Within DFT-PBEsol, Ca$_3$MgPAsI$_2$ (No. 6) is found to have a V/N of 28 Å³ per atom.
Within DFT-PBEsol, CdHgC$_4$N$_4$SeS$_3$ (No. 1) (remark: doubtful) is found to have a hole eff. mass (directional harmonic avg.) of 3.212 mₑ.
Ba4MgZn3Al2 (Cm) was studied in PET-OMat-S (machine-learned potential), where its Hill shear modulus equals 11.57 GPa, its Hill-averaged Young's modulus equals 29.48 GPa, its highest phonon frequency at q = 0 for the cell used in the calculation equals 263.6 cm-1, its ΔE$_{mix}$ vs. Immm Ba$_2$Zn$_2$Al and Immm Ba$_2$Mg$_2$Al equals 7.997 meV per atom, its isotropic Poisson ratio (VRH) equals 0.275 and its isotropic aggregate V$_P$ equals 2.937 km s⁻¹.
Rb2Na2ZrS3Se (P1) was studied in PET-OMat-S (machine-learned potential), where its formation energy per atom equals -1.3 eV per atom.
Within DSH, SrAuO$_2$ (No. 12) is found to have a theoretical direct gap E$_g$,dir of 3.581 eV.
Within GFN1-xTB (tight binding), Pb3HgSeTe3 (Amm2) (remark: doubtful: it relaxed to a cell whose proportions differ from the given one's by over 8%) is found to have a lowest optical-branch frequency at the BZ center (negative for an imaginary mode) of 28.06 cm-1.
Sc3LaAl8 (P3m1) was studied in MACE-MPA-0 (machine-learned potential), where its elastic stiffness coefficient c$_{44}$ equals 55.62 GPa, its isotropic Poisson ratio (VRH) equals 0.237, its isotropic aggregate V$_P$ equals 6.672 km s⁻¹, its transverse elastic wave velocity in the polycrystal equals 3.915 km s⁻¹ and its Debye temperature derived from elastic moduli equals 480.7 K.
In$_3$AlAs$_4$ (No. 156) (+1.5% isotropic strain within the (0001) plane) was studied in MGGAC, where its theoretical electronic band gap equals 1.4 eV.